Calculated properties

Calculations on Zr2AlC MAX phase (space group P63/mmc) with r2SCAN meta-GGA yield a volume of 17.4 Å³/atom.